formula; symmetry; case; method; result
gadolinium pyrogermanate; No. 12; -; DFT (PBEsol); min. internuclear distance 1.754 Å
Ag1 Ge4 Ni3 Y2; No. 21; Hf_Y defect, 1 out of 6; r2SCAN meta-GGA; average DOS within approximately ±0.4 eV of the Fermi level 0.427 states/eV per atom
In1 Sn1 Zn1; No. 216; -; DFT (PBEsol); mean atomic volume 24 Å3/atom
O4 Ti1 V1; No. 26; -; SevenNet-0 (machine-learned potential); lowest zone-centre optic mode frequency (negative when imaginary) 27.72 cm-1